DFT results

With RPBE//rev-vdW-DF2, we obtain for the reaction Ta((CH3)3CN)(N(CH3)2)3(g) + 2 SiH2I2(g) → TaSi2(s) + CH3C(CH2)CH3(g) + 2 CH3NCH2(g) + 2 HCN(g) + 7/2 H2(g) + 4 HI(g) (remark: this method missed its lab check, putting depositions too far uphill) an E_elec(products) − E_elec(reactants) of 7.89 eV, a ΔG at 200 °C with each gas at 1 bar of 0.40 eV, a ΔG at 300 °C with each gas at 1 bar of -0.90 eV and a ΔG at 400 °C with each gas at 1 bar of -2.21 eV.
With harmonic transition-state theory on RPBE//rev-vdW-DF2, we obtain for PF3(a) → PF2(a) + F(a) on the Al-terminated (100) face of RuAl (remark: an adsorbate has partly split; the saddle has no imaginary mode on a rigid slab) a 200 °C forward rate constant, log10(k/s⁻¹) of 12.1, a 300 °C forward rate constant, log10(k/s⁻¹) of 12.1 and a 400 °C forward rate constant, log10(k/s⁻¹) of 12.1.
With B2GP-PLYP-D3(BJ)//ωB97X-D3(BJ), we obtain for the gas-phase ion-pair formation e⁻ + Ni(EtCp)F → NiF⁻ + EtCp⁺ + e⁻ (remark: not checked against measurements; a ground state's spin is unsure) a thermodynamic threshold energy at 0 K of 9.98 eV.
Calculations on the reaction Si-O + H2 → Si-H + H-O of one molecule with one Si-O bond in a-Si2N2O (at the product geometry following scission of a representative 1.65 Å bond in a 115° Si–O–Si linkage, attacked Si originally attached to 1 O and 3 N, leaving-group O to 2 Si) with r2SCAN+rVV10 (remark: a learned potential made the glass; other bonds change too) yield an interatomic distance from the attacked Si center to the leaving-group O of 3.13 Å, an interatomic distance from the attacked Si center to the attacking H of the reacting molecule of 1.47 Å, a d(H_attacking–H_transferred) of 1.11 Å and a r(leaving O···transferred H) of 1.02 Å.
Calculations on dissociation of adsorbed SiClI2 into adsorbed SiClI and an adsorbed I atom on Si-terminated PtSi(011) (axes b < a < c) with optB88-vdW//rev-vdW-DF2 (remark: the same calculation in rev-vdW-DF2 missed its lab check; a bond is so stretched that an adsorbate may be little more than its pieces; further bonds break past the saddle) yield an activation energy from the adsorbed reactant of 0.04 eV.
Calculations on the 180° domain wall on (11-20) in wurtzite MgTe (the armchair inversion boundary) with r2SCAN+rVV10 yield a mean Mg bond length in the bulk-like region of a domain of 2.789 Å, an average magnesium bond length at the domain wall of 2.789 Å and an average bond distance around Mg in the transition state of domain-wall migration of 2.779 Å.
Calculations on an antiparallel bilayer of GaSe-type AlS on H-MoTe2 in AbA BaaB stacking (sites lettered from the bottom, anions in capitals, strained to a common lattice) with optB86b-vdW (remark: not checked against measurements) yield a VBM relative to the vacuum level above of -5.039 eV and a CB edge position vs. top vacuum level of -4.284 eV.
Calculations on the reaction MoCp(CO)2(NO)* → Mo(cyclo[CCHCHCHCH])(CO)2(NO)* + H* on Mo(110) with harmonic transition-state theory on optB88-vdW//rev-vdW-DF2 (remark: the same calculation in rev-vdW-DF2 missed its lab check on barriers; a ligand is bound by another atom than usual; it probably has a faster way to split) yield a base-10 logarithm of the per-site reverse rate constant in s⁻¹ at 300 °C and unit coverages of -6.6.
Calculations on an O atom (bonded to 1 In and 2 Ga; 2.17 Å from the defect) at an O vacancy (charge +2; the missing O was bonded to 4 Ga; nearest metals Ga at 2.2 Å, Ga at 2.2 Å, Ga at 2.5 Å, Ga at 2.7 Å and Ga at 3.5 Å) in amorphous ternary oxide containing indium and gallium in a mole ratio of 1 to 5 with r²SCAN (remark: not checked against measurements; a learned potential made the glass; without the cell's charged background, about 0.2 eV higher per unit of positive charge; with the core hole its sign may differ) yield an initial-state O 1s core-level shift (CLS) from the mean O binding energy in the defect-free film of 0.38 eV and an initial-state O 1s core-level shift (CLS) from the same atom's binding energy in the pristine structure of 0.87 eV.
Calculations on the reaction HF(g) → HF(surface, split or whole) on rearranged, initially bare monoclinic HfO2(001) surface at an adsorbed HF coverage of 17.1 nm⁻² (A = 1.05 nm² per surface cell) with RPBE//r2SCAN+rVV10 (remark: not checked against measurements; a rebuilt layer, which a real surface needn't reach) yield a mean ΔE_rxn from zero up to this coverage of -0.96 eV and a mean ΔE_rxn from 11.4 nm⁻² up to this coverage of -0.85 eV.
Calculations on Cu on Al's site in Cu2Al3 (space group P-3m1) (site of multiplicity 1 and symmetry -3m.) with RPBE + dilute-defect thermodynamics (remark: not checked against measurements) yield an Arrhenius formation energy at 300 °C at exact stoichiometry of 0.14 eV, an E_f^eff (300 °C, 0.2 at.% excess Al) of 0.16 eV and an E_f^eff (300 °C, 0.2 at.% excess Cu) of 0.13 eV.
Calculations on gaseous WBr6⁺ (doublet, rearranged, cation of: tungsten hexabromide) with ωB97X-D3(BJ) yield a Hirshfeld charge of the tungsten atom of 0.40 e, a minimum Hirshfeld atomic charge q(Br) of 0.05 e, a Hirshfeld charge of the most positive bromine atom of 0.19 e, a Hirshfeld spin density on W of 0.74, a minimum Hirshfeld spin population on any Br atom of 0.00 and a highest Br Hirshfeld spin population of 0.10.
Calculations on Zr-substituted β-Ga2O3 (C2/m, Zr on Ga sites, Zr/(Zr+Ga) = 8.33 at.%, 3.2×10²¹ cm⁻³) (periodic array of neutral dopants, site beside 6 O, at the undoped r2SCAN lattice, site symmetry m) with r²SCAN (remark: not checked against measurements) yield an average Zr nearest-neighbor distance of 2.095 Å, a shortest Zr nearest-neighbor distance of 2.011 Å, a longest bond length around Zr of 2.197 Å, an off-centre displacement of zirconium of 0.19 Å and an average distance from the original host atom to its nearest neighbors before substitution of 1.998 Å.
Calculations on a Pt atom (bonded to 12 Pt at 2.73 to 2.85 Å; 4.5 Å into the electrode from the electrode's outer plane) in a stack of amorphous SiO2 between Pt(111) electrodes with r²SCAN (remark: one small model of the interface; the stack has a lower, rebuilt form) yield a ground-state QTAIM charge of Pt of 0.01 e.
Calculations on substitutional Rh on the Ta site in amorphous Ta40W35Si25 (sample mean, one value per site) with r²SCAN (remark: not checked against measurements; a learned potential made the glass; only 2 sites gave a value) yield a substitution energy with bulk Rh and bulk Ta as reference states of -0.22 eV.
With r2SCAN+rVV10, we obtain for Ru(EtCp)2 adsorbed on bare RuO2(110) (coverage 0.85 per nm², intact) (remark: the slab's magnetism is unchecked; the slab's magnetism is probably much exaggerated) a shortest C-Ru bond length between adsorbate and surface of 2.44 Å, a shortest H-Ru bond length between adsorbate and surface of 1.98 Å, a largest change in carbon-hydrogen bond length on adsorption of 0.029 Å, a maximum change in C–C bond length upon adsorption of 0.027 Å and a largest change in ruthenium-carbon bond length on adsorption of -0.023 Å.